{"formula": "product complex of the gas-phase protolysis Ru(CH3)Cp(CO)2 + HI → Ru(CH3)I(CO)2 + CpH", "case": "total electron spin 0", "xc": "ωB97X-D3(BJ)", "distance between the H and C atoms that become bonded in the reaction [Å]": 1.09, "MBO(H–C) for the bond formed during the reaction": 0.95}
{"formula": "amorphous In-Ga-Zn oxide (In:Ga:Zn = 2:3:1)", "case": "Zn atom (bonded to 5 O; to 4 O without the defect; 2.46 Å from the defect) at interstitial H (charge -1; as a hydroxyl; nearest metals Ga at 2.3 Å, Zn at 2.5 Å, Zn at 2.8 Å, Ga at 2.9 Å and In at 2.9 Å)", "xc": "HSE06 on r²SCAN geometries", "remark": "such values missed their lab check; a learned potential made the glass; it may ionize in a larger cell; metals trap two of the electrons, and in HSE06 such forms are almost never as stable as charge +1", "nuclear quadrupole coupling constant C_Q of ⁶⁷Zn [MHz]": 23.1}
{"formula": "monoclinic HfO₂", "sg": "No. 14", "case": "lanthanum–copper complex (La_{Hf}–Cuᵢ), charge -1, spin 1/2, about C1 symmetry, nucleus: O with 4 Hf at 2.08 to 2.32 Å and 1 Cu at 2.23 Å, 2.23 Å from the atom with the most spin", "xc": "hybrid DFT (HSE06)", "remark": "this charge is never the stable one", "isotropic part of the ¹⁷O hyperfine tensor [MHz]": -58.8, "¹⁷O dipolar hyperfine coupling T (A∥ = a_iso + 2T) [MHz]": -11.3, "quadrupolar coupling constant χ of oxygen-17 [MHz]": 1.42, "η": 0.30, "atomic spin population (Voronoi partitioning) [electrons]": 0.081, "net s-electron spin within the atom's projector augmented-wave sphere [electrons]": 0.006}
{"formula": "aqueous Si-O scission with H₃PO₄ as the etching species (Si(OSiH₃)F₂-OSiH₃ cluster for SiO₂)", "case": "6 extra explicit H2O, [etchant] = 1 M, associative pathway", "xc": "ωB97M-V/SMD//B3LYP-D4", "remark": "this method missed its lab check", "relative electronic energy of the pre-reactive complex (separated reactants set to zero) [kJ/mol]": -42.8, "electronic energy of the first transition state (Si–O bond formation with 2 hydrogen transfers) with respect to the isolated reactants [kJ/mol]": -28.9, "electronic energy ΔE of the first intermediate (an adduct) with the separated reactants as zero [kJ/mol]": -53.6, "electronic energy of TS2 (3 H transfers) relative to the separated reactants [kJ/mol]": -6.9, "electronic energy of the addition intermediate Int2 relative to the separated-reactant asymptote [kJ/mol]": -14.1, "electronic energy of TS3 (Si-O bond cleavage) relative to the separated reactants [kJ/mol]": -16.2}
{"formula": "GaAs", "case": "gallium–nitrogen complex (Ga_{As}–N_{As}), charge -1, spin 1/2, about C1 symmetry, nucleus: Ga with 1 Ga at 2.45 Å and 3 As at 2.47 to 2.50 Å, 2.45 Å from the atom with the most spin", "xc": "PBEsol on HSE06 geometries", "atomic spin population (Voronoi partitioning) [electrons]": 0.057}
{"formula": "monoclinic ZrO2", "sg": "P21/c", "case": "Ni on Zr's site, charge -1, spin 1/2, about C1 symmetry, nucleus: O with 3 Zr at 2.10 to 2.21 Å and 1 Ni at 2.17 Å, 2.17 Å from the atom with the most spin", "xc": "hybrid DFT (HSE06)", "oxygen-17 hyperfine interaction tensor eigenvalue closest to zero [MHz]": -35.4, "¹⁷O A-tensor eigenvalue of intermediate magnitude [MHz]": -35.6, "principal component of A(¹⁷O) with the largest absolute value [MHz]": -65.6, "core contribution to the ¹⁷O Fermi contact term [MHz]": 7.30}
{"formula": "amorphous oxide with a metal composition of In:Ga:Zn = 1:3:2", "case": "O atom (bonded to 2 Ga and 1 Zn; 3.08 Å from the defect) at an O vacancy with one H 3.8 Å away (charge -1; as H on metal; the missing O was bonded to 3 Ga; the metals nearest to the vacant site are Ga at 1.4 Å, In at 2.1 Å, Zn at 2.4 Å, Ga at 3.3 Å and Ga at 3.4 Å)", "xc": "HSE06 on r²SCAN geometries", "remark": "such values missed their lab check; a learned potential made the glass; metals trap two of the electrons, and in HSE06 such forms are almost never as stable as charge +1", "¹⁷O C_Q [MHz]": 6.35}
{"formula": "adsorbate-free MgO(100)", "case": "reaction Si2Cl6 → SiCl3* + SiCl3* (dissociative adsorption; SiCl3 = trichlorosilyl), in-plane supercell area 1.41 nm²", "xc": "r²SCAN+rVV10", "remark": "that state lies past the path's highest saddle", "zero-point correction to E_ads before reaction [eV]": 0.02}